DFT results

an index that was given by hand gives nickel vanadium oxide (Ni2V2O7) in No. 14 (gap: HSE06, wavelength: 193, period: 100, width: 30, height: 150) (remark: with an index that was given by hand) a wire grid polarizer contrast ratio at 193 nm of 33.1 dB, a 193 nm transmittance as a wire-grid polarizer of 23 %, an optical constant n of the film at a wavelength of 193 nm of 2.73 and an optical constant k of the film at 193 nm of 1.64.
Meep, on r2SCAN+rVV10 with the gap of HSE06 gives SnGeTe2 in No. 6 a wire grid polarizer contrast ratio at 193 nm of 11.4 dB and a 193 nm transmittance as a wire-grid polarizer of 27 %.
Meep, on r2SCAN+D4 predicts that joséite-B (Bi4Te2S) has a wire grid polarizer contrast ratio at 193 nm of 2.5 dB and a 193 nm transmittance as a wire-grid polarizer of 15 %.
Meep, on r2SCAN predicts that intermetallic FeCo4Al5 in No. 123 has a wire grid polarizer contrast ratio at 193 nm of 27.8 dB and a 193 nm transmittance as a wire-grid polarizer of 29 %.
Meep, on r2SCAN with the gap of HSE06 gives luzonite-type In3GaAs4 in No. 215 a wire grid polarizer contrast ratio at 193 nm of 19.8 dB and a 193 nm transmittance as a wire-grid polarizer of 34 %.
Meep, on r2SCAN with the gap of HSE06 predicts that PoO2 in No. 225 has a wire grid polarizer contrast ratio at 193 nm of 32.2 dB and a 193 nm transmittance as a wire-grid polarizer of 23 %.
Meep, on r2SCAN predicts that intermetallic Ta4MoMn in No. 123 has a wire grid polarizer contrast ratio at 193 nm of 21.2 dB and a 193 nm transmittance as a wire-grid polarizer of 40 %.
Meep, on r2SCAN gives intermetallic CaPd2Au3 in No. 191 a wire grid polarizer contrast ratio at 193 nm of 8.4 dB and a 193 nm transmittance as a wire-grid polarizer of 22 %.
Meep, on r2SCAN+rVV10 gives scandium selenide (Sc5Se8) in No. 12 a wire grid polarizer contrast ratio at 193 nm of 17.1 dB and a 193 nm transmittance as a wire-grid polarizer of 26 %.
Meep, on r2SCAN with the gap of HSE06 predicts that sodium strontium gallium fluoride (NaSrGaF6) in No. 19 has a wire grid polarizer contrast ratio at 193 nm of 0.0 dB and a 193 nm transmittance as a wire-grid polarizer of 97 %.
Meep, on r2SCAN predicts that Ba2CaC6O6N6 in R-3 (gap: own, wavelength: 193, period: 100, width: 30, height: 150) has a wire grid polarizer contrast ratio at 193 nm of 16.1 dB and a 193 nm transmittance as a wire-grid polarizer of 29 %.
Meep, on r2SCAN gives B2 TiZn in Pm-3m a wire grid polarizer contrast ratio at 193 nm of 33.9 dB and a 193 nm transmittance as a wire-grid polarizer of 23 %.
Meep, on r2SCAN+U with the gap of HSE06 gives Ni5(SeO3)4Br2 in P-1 a wire grid polarizer contrast ratio at 193 nm of 21.7 dB and a 193 nm transmittance as a wire-grid polarizer of 33 %.
Meep, on r2SCAN with the gap of HSE06 predicts that barium lanthanum oxide (BaLa2O4) in No. 64 has a wire grid polarizer contrast ratio at 193 nm of 24.2 dB and a 193 nm transmittance as a wire-grid polarizer of 28 %.
Meep, on r2SCAN predicts that Sb4Te3 in No. 166 (gap: HSE06, wavelength: 193, period: 100, width: 30, height: 150) has a wire grid polarizer contrast ratio at 193 nm of 12.0 dB and a 193 nm transmittance as a wire-grid polarizer of 24 %.
Meep, on r2SCAN+U with the gap of HSE06 predicts that barium vanadium oxide (BaV13O18) in No. 2 has a wire grid polarizer contrast ratio at 193 nm of 12.5 dB and a 193 nm transmittance as a wire-grid polarizer of 48 %.